First-principles data

Formula  Space group  System  Functional  Remark  Al 2p XPS chemical shift relative to the defect-free host [eV]  Final-state relaxation contribution to the Al 2p BE shift from the perfect-lattice value [eV]
alpha-Al2O3  R-3c  Cl on O's site next to Ge on Al's site, charge -2, atom: Al with 4 O at 1.84 to 2.37 Å, 2.5 Å from the defect  r²SCAN ΔSCF  such values missed their lab check, which had only other elements; less sure, as charge may have moved towards the hole  -1.62  -0.61